Simulation summary

crystal; space group; case; method; remark; result
amorphous In2O3 (a-In2O3); -; "O atom (of a hydroxyl; neighbours In at 2.15 Å (which has 6 O), In at 2.20 Å (6 O), In at 2.29 Å (6 O); H at 0.978 Å; 0.98 Å from the defect) at interstitial H (charge -1; as a hydroxyl; nearest metals In at 2.6 Å, In at 2.7 Å, In at 2.7 Å, In at 2.7 Å and In at 2.9 Å)"; HSE06 ΔSCF on r²SCAN geometries; "a learned potential made the glass; it may ionize in a larger cell; metals trap two of the electrons, and in HSE06 such forms are almost never as stable as charge +1; without the cell's charged background, about 0.2 eV higher per unit of positive charge"; O 1s binding energy relative to the average for oxygen in the defect-free film 1.86 eV
diamond-cubic Ge; Fd-3m; Ga on Ge's site next to In on Ge's site, net spin 0 μB at charge 0 and 1 μB at charge -1; HSE06; "the pair isn't bound at some charges; from an extrapolated curve; such barriers missed their lab check, and real ones can be far lower"; "height of the crossing point above the initial-state minimum in the configuration coordinate diagram, electron capture at q = 0 0.25 eV; electron capture barrier from Marcus theory (initial charge state 0) 0.48 eV; classical hole capture barrier at charge -1 from the configuration coordinate diagram 0.01 eV; activation barrier for capture of a hole at charge -1, Marcus model 0.00 eV"
amorphous multicomponent oxide with In, Ga and Zn cations in a mole ratio of 3:1:1; -; "O atom (bonded to 3 In; to 4 In without the defect; 3.27 Å from the defect) at an O vacancy (charge 0; the missing O was bonded to 2 In, 1 Ga and 1 Zn; nearest metals Ga at 1.4 Å, In at 2.0 Å, In at 2.2 Å, Zn at 2.6 Å and Ga at 3.2 Å)"; r2SCAN; "such values missed their lab check; a learned potential made the glass; it may ionize in a larger cell"; "¹⁷O NMR quadrupolar coupling parameter C_Q 4.01 MHz; electric field gradient asymmetry parameter 0.29"
gas-phase abstraction Ru(cod)(CO)3 + O → Ru(cyclo[CH2CH2CHCHCH2CHCHCH])(CO)3 + OH; -; cod: 1,5-cyclooctadiene; transition-state theory with Eckart tunneling on r²SCAN-D4//ωB97X-D3(BJ); "not checked against measurements; in ωB97M-V at 300 °C it's limited by collisions, so only an upper bound; overstated, as the saddle lies below the reactants; the pair may be trapped as a complex"; "log10 k at 100 °C (high-pressure limit, k in cm³ molecule⁻¹ s⁻¹) -9.2; log10 k at 200 °C (high-pressure limit, k in cm³ molecule⁻¹ s⁻¹) -9.2; log10 k at 300 °C (high-pressure limit, k in cm³ molecule⁻¹ s⁻¹) -9.2; log10 k at 400 °C (high-pressure limit, k in cm³ molecule⁻¹ s⁻¹) -9.1"
h-BN; -; Si–Si defect pair (Si_B–Si_B), q = +1, S = 1/2, approximately C1 symmetry, experimental lattice; DD-PBE0 on HSE06 geometries; -; "total spin population on the B atoms 0.09 electrons; total spin population on the N atoms 0.31 electrons; total spin population on the Si atoms 0.60 electrons"
α-cristobalite SiO2(101) with 4.9 single silanols per nm²; -; "band of the rock of CH2 bonded to two C (the lower in wavenumber of 2 such; one mode per cell) at the reacting site after the step Ru(chd)(CO)3 → Ru(chd)(CO)2* + CO (chd = 1,3-cyclohexadiene), 1.6 nm² cell"; rev-vdW-DF2; "such values missed their lab check in r2SCAN+rVV10; the product may have lower forms"; harmonic frequency ω 789 1/cm
HfO2(001) (monoclinic, clean surface); -; ordered monolayer of the alcohol C10H5F17O (R-OH → RO* + H*, R = 1H,1H,2H,2H-perfluorodecyl, H* on a surface anion), Γ = 3.79 molecules nm⁻², 1/cell; rev-vdW-DF2; "this kind of calculation missed its lab check; such changes were mostly too negative; the surface may rebuild to a lower form"; coating-induced vacuum level shift without band bending 0.51 eV
wurtzite ZnO; P63mc; Ru on Zn's site, net spin 1 μB at charge +3 and 0 μB at charge +2; r2SCAN; one charge would lose its carrier to a band; "mass-weighted structural difference ΔQ = (Σ mi ΔR_i²)^½ between charge states +3 and +2 2.05 amu^½ Å; maximum displacement of any atom between the q = +3 and q = +2 geometries 0.13 angstrom"
a-InGaZnO4 (low density, 5.53 g/cc); -; "O atom (neighbours Zn at 2.01 Å (which has 4 O), Zn at 2.10 Å (4 O), In at 2.13 Å (4 O), In at 2.28 Å (6 O); 2.85 Å from the defect) at an O vacancy (charge 0; the missing O was bonded to 1 In, 1 Ga and 2 Zn; nearest metals Ga at 1.6 Å, Zn at 1.8 Å, In at 2.2 Å, Zn at 2.6 Å and Ga at 3.5 Å), broadening width 1 eV, energies corrected to reproduce the experimental peak in ZnO"; LAK with a full core hole on r²SCAN geometries; "such values missed their lab check; a learned potential made the glass"; "onset energy of the oxygen K-edge NEXAFS spectrum at the 0.25 Mb level 531.44 eV; spectral centroid Ec of the oxygen K-edge absorption in the range 528 to 548 eV 537.99 eV; O K-edge NEXAFS peak position (1st of 4) 532.6 eV; O K-edge XAS peak position (peak 2 of 4) 534.4 eV; position of the 3rd of 4 oxygen K-edge X-ray absorption peaks 538.1 eV; energy position of peak 4 of 4 in the O K-edge X-ray absorption near-edge structure 541.9 eV"
hydrogenated amorphous silicon, with 10% H (modelled as H12Si108); -; reaction Si-H + CH3OH → Si-OCH3 + H2 of one molecule with one Si-H bond, at one 1.49 Å bond picked as typical, with the attacked Si bonded to 1 H and 3 Si, and the leaving H to 1 Si; r²SCAN on r²SCAN+rVV10 geometries; "barely checked against measurements; a learned potential made the glass; some cells of the glass have a lower form; probably about 0.2 eV too low, to judge by coupled cluster on molecules"; relative TS energy ΔETS (w.r.t. the gas-phase reactant and guest-free glass) 2.09 eV
bare W(110); -; "C atom (bonded to 2 H, N and C; one of 2 alike) of intact adsorbed SiMe3(NEt2), coverage 0.88 per nm²"; r²SCAN ΔSCF on r²SCAN+rVV10 geometries; its lab check passed, but had no case like this; C 1s core-level binding energy relative to EF (calibrated against one experimental peak) 285.92 eV
triclinic Ge4Se3S; P-1, no. 2; substitutional Nb on the Ge site, at the 2i position of the ordered alloy, a site surrounded by 1 S and 2 Se atoms at 2.53 Å on average; DD-RSH-CAM; -; "distance between Nb and its nearest neighbor S in the +2 charge state 2.38 angstrom; Nb off-site displacement, q = +2 0.47 angstrom; distance between Nb and its nearest neighbor S in the +1 charge state 2.49 angstrom; Nb off-site displacement, q = +1 0.52 angstrom; distance between Nb and its nearest neighbor S in the 0 charge state 2.53 angstrom; Nb off-site displacement, q = 0 0.74 angstrom"
adsorbate-free Co (0001) facet; -; "surface Co atom (bonded to 9 Co, and to I of the adsorbate; 0.1 Å above the adsorbate-free surface's top heavy atom; one of 4 alike) beside intact adsorbed SiH2I2, adsorbed at an areal density of 1.19/nm²"; PBEsol ΔSCF on r²SCAN+rVV10 geometries; "its lab check passed, but had no case like this; its calibration, in a metal, may not carry over; at best metastable, as a reacted form is lower; about the mean of a spin-split line"; Co 2p3/2 core-level binding energy relative to EF (calibrated against one experimental peak) 778.16 eV
4H-SiC; -; Mg–F defect pair (Mg_Si–F_i), quasi-cubic Si site, spin moment 1 μB in charge state 0 and 0 μB in charge state -1; HISS; such values missed their lab check; "Franck–Condon energy EFC in final charge state 0, from the ground-state geometry of initial charge state -1 0.62 eV; S (q = 0, from the q = -1 geometry) 16; effective vibrational quantum ħΩ at charge 0 along the generalized coordinate Q between charge states 0 and -1 34 meV; Franck–Condon energy EFC in final charge state -1, from the ground-state geometry of initial charge state 0 0.60 eV; S (q = -1, from the q = 0 geometry) 18; effective vibrational quantum ħΩ at charge -1 along the generalized coordinate Q between charge states 0 and -1 29 meV"
a-In-Ga-O (cation ratio In:Ga = 1:2); -; "O atom (neighbours Ga at 1.82 Å (which has 4 O), Ga at 1.85 Å (4 O), In at 2.16 Å (6 O); 3.89 Å from the defect) at an O vacancy (charge +2; the missing O was bonded to 1 In and 2 Ga; nearest metals Ga at 2.1 Å, Ga at 2.2 Å, In at 2.9 Å, In at 3.3 Å and Ga at 3.4 Å), broadening width 1 eV, energies corrected to reproduce the experimental peak in ZnO"; r²SCAN with half a core hole; "such values missed their lab check; a learned potential made the glass"; "onset energy of the oxygen K-edge NEXAFS spectrum at the 0.25 Mb level 532.70 eV; spectral centroid Ec of the oxygen K-edge absorption in the range 528 to 548 eV 539.15 eV; O K-edge NEXAFS peak position (1st of 4) 534.5 eV; O K-edge XAS peak position (peak 2 of 4) 536.5 eV; position of the 3rd of 4 oxygen K-edge X-ray absorption peaks 539.0 eV; energy position of peak 4 of 4 in the O K-edge X-ray absorption near-edge structure 540.8 eV"
H2O on CH2CHCH2/Ir(211) at a precoverage of 1.8 CH2CHCH2/nm²; -; 1.09 nm² surface supercell; optB88-vdW//rev-vdW-DF2; the same calculation in rev-vdW-DF2 missed its lab check on clean surfaces; "E_ads (negative if bound) -0.57 eV; E_ads − E_ads(clean surface), positive if weaker 0.14 eV"
WO2(OH)-NHWO2OH + HF reaction in water (W–N cleavage, cluster model of an oxidized W nitride surface); -; 1 M etchant, 3 more waters treated explicitly, bond from the metal to the incoming group forms first; PBE0-D3(BJ)/SMD//B3LYP-D4; "this method missed its lab check; in ωB97M-V/SMD it lies below a neighboring minimum, so is no barrier from that side; includes the metal's uptake of water; the metal may hold too few waters; forms with a further bridge, which can be much lower, were left out"; free energy of the second transition state (W–N bond breaking and hydrogen transfer) with respect to the isolated reactants at 25 °C -9.5 kJ/mol
initially bare rutile GeO2(110), after adsorbing 1.9 HBr per nm²; -; reaction HBr(g) → HBr(surface, split or whole), 1.07 nm² cell; rev-vdW-DF2//r²SCAN+rVV10; "not checked against measurements; sensitive to the slab's thickness"; "mean ΔE_rxn from zero up to this coverage -1.65 eV; ΔEr averaged over the coverage interval starting at 0.9 nm⁻² and ending at this coverage -1.64 eV"
layered hexagonal (held flat) AlN with Mg on 25% of the cation sites and Hf on 25% of the cation sites, with the dopants confined to every second basal plane; -; variable-cell relaxation to zero stress, Al24Mg12Hf12N48 supercell; r²SCAN+rVV10; -; "mean qB(Mg) 1.71 e; mean qB(Al) 2.49 e; mean qB(Hf) 2.37 e; mean qB(N) -2.26 e"
orthorhombic NiSi; Pnma, no. 62; substitutional Bi on the Si site; optB86b-vdW on r²SCAN geometries; not checked against measurements; defect formation energy of dissolved Bi, chemical potentials fixed by bulk Bi and bulk Si 2.72 eV
GaAs; -; Zn–Li defect pair (Zn_Ga–Li_i), charge 0, C2v symmetry, local vibrational mode: the highest of 3; RPBE at r²SCAN's lattice; -; harmonic vibrational frequency (64-site supercell, single k-point) 412 1/cm
reaction Ti(CH3)Cl3(g) + 7 SiH3Cl(g) → TiSi2(s) + 5 SiCl2(g) + 10 H2(g) + CH4(g); -; -; optB88-vdW//rev-vdW-DF2; this method missed its lab check, putting depositions too far uphill; "electronic contribution to the reaction energy 5.73 eV; ΔG at 200 °C with each gas at 1 bar 0.78 eV; ΔG at 300 °C with each gas at 1 bar -0.15 eV; ΔG at 400 °C with each gas at 1 bar -1.09 eV"
cubic InAl3P4; P-43m, no. 215; interstitial Pt, ordered alloy, elemental reference states for all atomic chemical potentials; HSE06; "a lower state may be missing; a hybrid suits this metal reservoir poorly; not checked against measurements"; "formation energy ΔEf with the Fermi level at the center of the bandgap 1.10 eV; most stable charge state with the Fermi level at midgap 0.00 e; formation energy at the VBM for charge state +2 0.39 eV; formation energy at the VBM for charge state +1 0.47 eV; formation energy at the VBM for charge state 0 1.10 eV"
HfZrO4; Pc, no. 7; F–Ti defect pair (F_O–Ti_Hf), polar orthorhombic phase, Hf and Zr in alternate (001) planes, charge -1, spin 1, on the O site with 2 Hf and 1 Zr at a mean 2.11 Å, about C1 symmetry, nucleus: O with 2 Zr at 2.09 to 2.21 Å, 1 Hf at 2.13 Å and 1 Ti at 2.22 Å, 2.22 Å from the atom with the most spin; r²SCAN on HSE06 geometries; in a test radical the isotropic part was over 25% off the all-electron value; "isotropic hyperfine parameter a for ¹⁷O -0.68 MHz; anisotropic ¹⁷O hyperfine coupling constant b (A∥ = a + 2b) -1.08 MHz"